Computed values

Formula & Space group & Method & Result \\
\hline
rhombohedral TiMo4 & R-3m, #166 & r2SCAN & mean Ti Bader volume 9.9 Å^3; mean Mo Bader volume 17.0 Å^3 \\
monoclinic Sc3CSe2 & C2/m, #12 & r2SCAN & mean Sc Bader volume 10.6 Å^3; mean C Bader volume 19.7 Å^3; mean Se Bader volume 27.4 Å^3 \\
triclinic C14H10N2O9Re2 & P-1, #2 & r²SCAN+rVV10 & mean N Bader volume 12.2 Å^3; mean H Bader volume 6.3 Å^3; mean Re Bader volume 15.2 Å^3; mean C Bader volume 9.7 Å^3; mean O Bader volume 19.3 Å^3 \\
orthorhombic YZrRu6B4 & Pmmm, #47 & r2SCAN & mean Y Bader volume 14.2 Å^3; mean Zr Bader volume 13.7 Å^3; mean Ru Bader volume 15.8 Å^3; mean B Bader volume 7.8 Å^3 \\
marcasite iron ditelluride & Pnnm, #58 & r2SCAN & mean Fe Bader volume 12.1 Å^3; mean Te Bader volume 25.7 Å^3 \\
orthorhombic TiV2B4 & Immm, #71 & r2SCAN & mean Ti Bader volume 7.9 Å^3; mean V Bader volume 9.1 Å^3; mean B Bader volume 8.8 Å^3 \\
monoclinic Ce5Hf2O12 & C2/m, #12 & r²SCAN+U & mean Ce Bader volume 17.8 Å^3; mean Hf Bader volume 9.8 Å^3; mean O Bader volume 15.0 Å^3 \\
C9H11O3N & P1 & r²SCAN+rVV10 & mean C Bader volume 9.4 Å^3; mean H Bader volume 5.6 Å^3; mean O Bader volume 16.0 Å^3; mean N Bader volume 14.4 Å^3 \\
rhombohedral Cs2Pa3OsO12 & R-3m, #166 & r2SCAN & mean Cs Bader volume 42.0 Å^3; mean Pa Bader volume 16.0 Å^3; mean Os Bader volume 9.3 Å^3; mean O Bader volume 17.0 Å^3 \\
orthorhombic Pd5Pt6Zn & Immm, #71 & r2SCAN & mean Pd Bader volume 14.0 Å^3; mean Pt Bader volume 16.5 Å^3; mean Zn Bader volume 10.0 Å^3 \\
Rb3PuF7 & Cm & r²SCAN+U & mean Rb Bader volume 26.1 Å^3; mean Pu Bader volume 16.1 Å^3; mean F Bader volume 17.1 Å^3 \\
tetragonal Mg5ZrAu4 & P4/mmm, #123 & r2SCAN & mean Mg Bader volume 6.3 Å^3; mean Zr Bader volume 33.8 Å^3; mean Au Bader volume 30.0 Å^3 \\
monoclinic Zn(H2PO4)2·2H2O & P2_1/c, #14 & r²SCAN+rVV10 & mean Zn Bader volume 8.8 Å^3; mean H Bader volume 1.4 Å^3; mean P Bader volume 2.8 Å^3; mean O Bader volume 15.7 Å^3 \\
orthorhombic Sr2MgZn2 & Immm, #71 & r2SCAN & mean Sr Bader volume 23.0 Å^3; mean Mg Bader volume 22.0 Å^3; mean Zn Bader volume 38.2 Å^3 \\
Sr3CaAg2 & C2/m & r2SCAN & mean Sr Bader volume 36.2 Å^3; mean Ca Bader volume 30.1 Å^3; mean Ag Bader volume 47.1 Å^3 \\
orthorhombic Li2Mg2(SO4)3 & Pbcn, #60 & r2SCAN & mean Li Bader volume 3.2 Å^3; mean Mg Bader volume 4.7 Å^3; mean S Bader volume 3.4 Å^3; mean O Bader volume 16.4 Å^3 \\
Fr2BaNb2O7 & C2/m & r2SCAN & mean Fr Bader volume 36.3 Å^3; mean Ba Bader volume 21.0 Å^3; mean Nb Bader volume 9.3 Å^3; mean O Bader volume 13.9 Å^3 \\
monoclinic La3NiPd & P2_1/m, #11 & r2SCAN & mean La Bader volume 27.6 Å^3; mean Ni Bader volume 21.2 Å^3; mean Pd Bader volume 31.7 Å^3 \\
monoclinic Li6Ag5Zn & C2/m, #12 & r2SCAN & mean Li Bader volume 3.4 Å^3; mean Ag Bader volume 27.9 Å^3; mean Zn Bader volume 24.6 Å^3 \\
monoclinic FrF4 & P2_1/c, #14 & r2SCAN & mean Fr Bader volume 40.9 Å^3; mean F Bader volume 15.3 Å^3 \\
C17H14ClIO2S & P-1 & r²SCAN+rVV10 & mean C Bader volume 10.1 Å^3; mean H Bader volume 6.4 Å^3; mean O Bader volume 16.6 Å^3; mean S Bader volume 14.8 Å^3; mean I Bader volume 44.0 Å^3; mean Cl Bader volume 30.2 Å^3 \\
Ag2Au8Al & C2/m & r2SCAN & mean Ag Bader volume 15.6 Å^3; mean Au Bader volume 18.8 Å^3; mean Al Bader volume 7.8 Å^3 \\
orthorhombic La3Ag4Sn2Ge2 & Immm, #71 & r2SCAN & mean La Bader volume 23.4 Å^3; mean Ag Bader volume 21.7 Å^3; mean Sn Bader volume 26.0 Å^3; mean Ge Bader volume 25.8 Å^3 \\
TiMo3 & P21/m & r2SCAN & mean Ti Bader volume 10.1 Å^3; mean Mo Bader volume 17.5 Å^3 \\